Computed values

According to DFT-r2SCAN, Fe incorporated on the N sublattice in tantalum(III) nitride (P-6m2) (chemical potentials bounded by the elemental phases or spontaneous vacancy formation, competing compounds not considered) (remark: not checked against measurements; may not be converged with the cell's size) has a defect formation energy of dissolved Fe, Ta-rich chemical potentials, bulk Fe reference of 7.08 eV and a defect formation energy of dissolved Fe, N-rich chemical potentials, bulk Fe reference of 9.74 eV.

At the PBEsol on r2SCAN geometries level, an extra Mn atom in organosilicate glass (SiCOH) whose bridges are one-quarter CH2 (charge q = +1, EF − E_VBM = Eg/2, mean of the per-cell minimum-energy sites) (remark: not checked against measurements; the glass is a bond-switching model) shows a solution energy with bulk manganese as the reference state of 3.89 eV and an E_sol (ref. free Mn atom) of -0.66 eV.

According to r2SCAN+rVV10, one H2 molecule in MgAl2O4 (amorphous) (min.-energy site, 1 cell, d(center–nearest atom) = 2.45 Å in pristine glass, min. contact d(H···O) = 2.28 Å) (remark: not checked against measurements; a learned potential made the glass) has an energy of solution from the gas phase (negative if energetically favourable) of 0.12 eV and a zero-point energy correction to the solution energy of 0.14 eV.

According to optB86b-vdW on r2SCAN geometries, Bi incorporated on the Mo sublattice in moly disilicide (I4/mmm) (chemical potentials bounded by the elemental phases or spontaneous vacancy formation, competing compounds not considered) (remark: not checked against measurements; may not be converged with the cell's size) has a defect formation energy of dissolved Bi, Mo-rich chemical potentials, bulk Bi reference of 7.57 eV and a defect formation energy of dissolved Bi, Si-rich chemical potentials, bulk Bi reference of 6.19 eV.

At the r2SCAN on r2SCAN+rVV10 geometries level, one He atom in Na2Si2O5 (amorphous) (min.-energy site, 1 cell, d(center–nearest atom) = 2.51 Å in pristine glass, min. contact d(He···Na) = 2.54 Å) (remark: not checked against measurements; a learned potential made the glass) shows an energy of solution from the gas phase (negative if energetically favourable) of 0.02 eV.

According to rev-vdW-DF2 on r2SCAN+rVV10 geometries, one Ne atom in La2Si2O7 (amorphous) (min.-energy site, 1 cell, d(center–nearest atom) = 2.91 Å in pristine glass, min. contact d(Ne···O) = 2.92 Å) (remark: not checked against measurements; a learned potential made the glass; a structure isn't fully relaxed) has an energy of solution from the gas phase (negative if energetically favourable) of -0.08 eV.

At the r2SCAN+rVV10 on r2SCAN geometries level, interstitial Ru in amorphous ZrSiO4 (charge q = +3, EF − E_VBM = Eg/2, mean of the per-cell minimum-energy sites) (remark: not checked against measurements; a learned potential made the glass) shows a solution energy with bulk ruthenium as the reference state of 3.14 eV and an E_sol (ref. free Ru atom) of -3.53 eV.

At the r2SCAN+rVV10 on r2SCAN geometries level, interstitial Au in amorphous HfO2 (q = 0, ensemble mean over amorphous models, lowest-energy site in each) (remark: not checked against measurements; a learned potential made the glass) shows a solution energy with bulk gold as the reference state of 2.64 eV and an E_sol (ref. free Au atom) of -1.17 eV.